DFT results

TaNbO₅ (space group P2₁/m) by PBE → electron effective mass 0.58 m_e
Mg₃BiPAs₂ (space group P6̄m2), at 2 GPa by PBEsol → volume 27.9 Å³/atom
Mg₄Zn₃O₇ (space group R3̄m), +1.2% biaxial strain in the (0001) plane by r2SCAN → hole mass (harmonic mean over directions) 1.325 m_e, energy relative to the unstrained cell 3.202 meV/atom, mean in-plane stress, positive in tension 4.426 GPa
Pb₄Zr₂Sb₂O₁₃ (space group Imm2), at 6 GPa by HSE06@PBE → calculated smallest direct gap 3.429 eV
Ba2ZrTiO6 (space group Amm2), +3% biaxial strain in the (001) plane by PBEsol → electron effective mass 1.40 m_e
Bi₂RuFeO₆ (space group R3) by SevenNet-0 (machine-learned potential) → volume 13.2 Å³/atom
BaCaHfSnO₆ (space group F4̄3m) by HSE06@PBE → calculated smallest direct gap 5.658 eV
Ba₂BiTaO₆ (space group R3̄) by PBE → formation energy -2.54 eV/atom
Sn2GeSi5 (space group Cmm2) by WC (remark: doubtful: it includes the strain energy of another functional's geometry) → formation energy 0.11 eV/atom
Li2LaCd (space group Fm-3m), on the lattice of Li2LaIn by RPBE+D3 → density of states within about 0.2 eV of the Fermi level 1.147 states/eV per atom, mean Fermi velocity 2.637 10⁵ m/s
HgZnSeTe (space group R3m), -3% biaxial strain in the (10-10) plane, other dimensions held by HSE06 → calculated band gap 0.68 eV
LiPdGa₂ (space group Fm3̄m), at 5 GPa by rev-vdW-DF2 → density of states within about 0.2 eV of the Fermi level 0.228 states/eV per atom, mean Fermi velocity 10.59 10⁵ m/s, shear modulus (Hill average) 32.90 GPa, Young's modulus (Hill average) 89.95 GPa, elastic constant C11 124.0 GPa, elastic constant C12 107.0 GPa
CSi2 (space group Cm) by SCAN → density of states within about 0.4 eV of the Fermi level 0.222 states/eV per atom
MgSnO₂ (space group Pm) by PBE → mean distance from the Sn site to its 4 nearest neighbours 2.449 Å
AlB2-type VB₂, +1.6% uniaxial strain along [1-100], other dimensions held by PET-OMat-S (machine-learned potential) → energy relative to the unstrained cell 3.992 meV/atom, uniaxial stress, positive in tension 10.03 GPa
BiGaTe₃, freestanding sheet by LDA (remark: doubtful) → electron affinity 4.98 eV